Calculated properties

Formula & Space group & System & Functional & Remark & Result & experimental value \\
\hline
Rh$_3$Co$_4$(11$\bar{2}$0) & R3m, rhombohedral & 5.2 Å thick & GGA-PBEsol & - & surface energy per unit area 2.69 J/m² & - \\
SrCu$_3$Si$_2$ & P6$_3$/mmc, hexagonal & Ge substituting for Si, substitution level 1/12 & r²SCAN & - & lattice constant a 4.035 angstrom; unit-cell parameter c 14.40 angstrom; average distance from the dopant site to its 7 nearest neighbors 2.606 angstrom; volume change per atom 0.429 % & - \\
Pt$_3$GaO$_8$ & R$\bar{3}$m, rhombohedral & neutral Ga interstitial, 24-atom host supercell, chemical potentials taken from the elemental phases & r²SCAN+rVV10+SOC & - & defect formation enthalpy ΔH$_f$ -2.61 eV & - \\
TiZrCN & R3m & neutral Ti vacancy, 28-atom cell & r²SCAN & - & density of states within about 0.4 eV of the Fermi energy 0.195 states/eV per atom & - \\
In$_2$Al$_2$PAs$_3$ & Amm2, orthorhombic & neutral vacancy on the As sublattice (site 1 of 2), 32-atom host supercell, chemical potentials taken from the elemental phases & GGA-PBEsol & - & defect formation enthalpy ΔH$_f$ 2.92 eV & - \\
RuCuAl4 & - & (100) film, about 12 Å thick, with Ga for the outermost Al & HSE & - & calculated band gap 0.00 eV & - \\
Ba2AuO2Br & R-3m & (11-20) surface, 8.6 Å film & HSE & - & calculated lowest direct band-gap energy E$_{dir}$ 3.264 eV & - \\
GaAlBN$_3$ & Cc, monoclinic & - & DFT-LDA & - & calculated largest gap near E$_F$ 4.137 eV; calculated gap between the highest occupied and lowest unoccupied levels 4.137 eV & - \\
Sr$_2$MnTeO$_6$(100) & I4/m, tetragonal & 11.2 Å thick & optPBE-vdW & not the ground state & total magnetic moment per atom 0.40 Bohr magnetons per atom & - \\
Hf$_2$TiCN$_2$ & P$\bar{3}$m1, trigonal & neutral vacancy on the Ti sublattice, 24-atom host supercell, chemical potentials taken from the elemental phases & optB88-vdW & doubtful: it includes the strain energy of another functional's geometry & defect formation enthalpy ΔH$_f$ 3.59 eV & - \\
YHfCu4 & P4/mmm & (101) surface, 9.3 Å film & HSE & - & density of states within about 0.2 eV of the Fermi energy 0.579 states/eV per atom & - \\
Ba$_2$Al$_7$Ge & P$\bar{4}$m2, tetragonal & Pb substituting for Al (site 3 of 5), substitution level 1/28 & r²SCAN & - & lattice constant a 4.665 angstrom; unit-cell parameter c 11.01 angstrom; average distance from the dopant site to its 4 nearest neighbors 2.806 angstrom; volume change per atom 1.404 % & - \\
K$_2$PbZrTe$_4$ & P2/m, monoclinic & Lu substituting for Zr, substitution level 1/4 & HSE & - & calculated largest gap near E$_F$ 1.007 eV; calculated gap between the highest occupied and lowest unoccupied levels 0.000 eV & - \\
Cu$_2$ZnSiO$_4$(010) & C2/m, monoclinic & 5.6 Å thick & HSE12 & - & electron affinity 2.93 eV & - \\
MgCd$_2$Hg$_2$S$_5$ & I$\bar{4}$m2, tetragonal & - & GGA-PBEsol & - & E$_f$ -0.62 eV/atom & - \\
Ta2NbAsP2 & Amm2 & (010) surface, 5.0 Å film & HSE & doubtful: it includes the strain energy of another functional's geometry & surface energy per unit area 2.55 J/m² & - \\
Rb$_2$MoO$_2$S$_2$(001) & C2/c, monoclinic & 4.2 Å thick & GGA-PBEsol & - & ionization energy 5.56 eV & - \\
Pd$_3$AuP$_8$ & R$\bar{3}$, rhombohedral & - & r²SCAN & - & density of states within about 0.4 eV of the Fermi energy 0.352 states/eV per atom & - \\
Ta$_2$NbN$_3$ & Amm2, orthorhombic & - & r²SCAN & - & E$_f$ -1.36 eV/atom & - \\
C15 TaV2 & Fd-3m & Cd substituting for V, 1 in 16 & DFT-LDA & doubtful: it includes the strain energy of another functional's geometry & ΔE$_{sub}$ 1.13 eV & - \\
Cs5AgO2Te & P4/mmm & neutral O vacancy, 36-atom cell & HSE & - & calculated largest gap near E$_F$ 1.145 eV; calculated gap between the highest occupied and lowest unoccupied levels 1.091 eV & - \\
Ba$_3$FeSb$_2$O$_6$(10$\bar{1}$0) & P$\bar{3}$m1, trigonal & 5.0 Å thick & r²SCAN & not the ground state & calculated band gap 0.00 eV & - \\
NaCrSe$_2$ & P$\bar{3}$m1, trigonal & neutral vacancy on the Na sublattice, 36-atom host supercell, chemical potentials taken from the elemental phases & GGA-PBEsol & - & defect formation enthalpy ΔH$_f$ 1.91 eV & - \\
Ti$_4$AuC$_2$Sb & P$\bar{6}$m2, hexagonal & - & HSE & - & density of states within about 0.2 eV of the Fermi energy 0.425 states/eV per atom & - \\
Ca$_2$LaCu & P4mm, tetragonal & - & GGA-PBEsol & - & density of states within about 0.2 eV of the Fermi energy 1.262 states/eV per atom; average v$_F$ 2.195 10⁵ m/s; G$_{VRH}$ 15.41 GPa; isotropic Young's modulus in the Voigt–Reuss–Hill (VRH) scheme 38.91 GPa; C$_{11}$ 55.72 GPa; C$_{12}$ 12.98 GPa & - \\
Ba2Au3Zn4Sn & C222 & - & r²SCAN & - & density of states within about 0.4 eV of the Fermi energy 0.471 states/eV per atom & - \\
MoVTe$_4$ & P$\bar{3}$m1, trigonal & neutral vacancy on the Te sublattice (site 2 of 4), 36-atom host supercell, chemical potentials taken from the elemental phases & r²SCAN+rVV10 & - & defect formation enthalpy ΔH$_f$ 0.42 eV & - \\
HfO$_2$ & Pca2$_1$, orthorhombic & H substituting for O (4-fold site), 6.25% H-doped & HSE & - & calculated largest gap near E$_F$ 3.984 eV; calculated gap between the highest occupied and lowest unoccupied levels 1.047 eV; total magnetic moment per cell 1 Bohr magnetons; highest spin magnetic moment among all atomic sites 0.087 Bohr magnetons & undoped HfO2 (monoclinic, P21/c): band gap 5.8 eV \\
Cd2HgTe3 & Cm & neutral Te vacancy (site 1 of 6), 36-atom cell & r²SCAN & - & average outward breathing displacement of the defect's nearest neighbours -0.115 angstrom; largest host-atom relaxation distance 1.018 angstrom & - \\
Zn$_2$Ag$_3$ & C2/m, monoclinic & - & WC & - & calculated band gap 0.00 eV & - \\
CaMg$_3$Mo$_4$O$_{16}$ & C2, monoclinic & - & DD-RSH-CAM & - & calculated band gap 5.06 eV & - \\
Po & Pm$\bar{3}$m, cubic & - & optPBE-vdW & - & density of states within about 0.2 eV of the Fermi energy 0.594 states/eV per atom; average v$_F$ 15.68 10⁵ m/s & - \\